Formula & Case & Method & Result \\
\hline
transition state of the gas-phase reaction CH3C(O)OH + SiH(NH2)3 → H2 + Si(NH2)3(OC(O)(CH3)) & singlet path; second reactant: a molecular model of a hydride on nitride; surface modeled: silicon nitride & ωB97X-D3(BJ) & magnitude of the imaginary frequency 140 cm-1; total Hirshfeld charge on the first reactant's atoms 0.15 e \\
transition state of the gas-phase reaction RuCp2 + SiH(OSiH3)3 → RuHCp + Si(OSiH3)3(cyclo[CHCHCHCHCH]) & singlet path, step 2 of 2; second reactant: a molecular model of a hydride; surface modeled: silica & ωB97X-D3(BJ) & magnitude of the imaginary frequency 196 cm-1; Ru-Si distance (additional bond between the two reactants) 2.68 Å; Ru-Si Mayer bond order (additional bond between the two reactants) 0.35; total Hirshfeld charge on the first reactant's atoms 0.38 e \\
the transition state of the gas-phase ligand exchange MoOCl4 + AlH(CH3)2 → MoH(O)Cl3 + Al(CH3)2Cl & singlet path, step 2 of 2 & ωB97X-D3(BJ) & magnitude of the imaginary frequency 85 cm-1; Mo-Al distance (additional bond between the two reactants) 3.26 Å; Mo-Al Mayer bond order (additional bond between the two reactants) 0.15; total Hirshfeld charge on the first reactant's atoms 0.05 e \\
the transition state of the gas-phase addition MoO2Br2 + HCHO → Mo(HCOO)(OH)Br2 & singlet path, step 1 of 2 & ωB97X-D3(BJ) & magnitude of the imaginary frequency 427 cm-1; Mo-O distance (additional bond between the two reactants) 2.14 Å; Mo-O Mayer bond order (additional bond between the two reactants) 0.54; O-C distance (additional bond between the two reactants) 1.86 Å; O-C Mayer bond order (additional bond between the two reactants) 0.37; total Hirshfeld charge on the first reactant's atoms -0.04 e \\